Compound  Space group  System  Method  Mean density of states in a window of roughly ±0.2 eV centred on E$_F$ [states/eV per atom]
Bi2IrSc4  I4/mcm  (101) surface, 12.3 Å slab  HSE12  0.318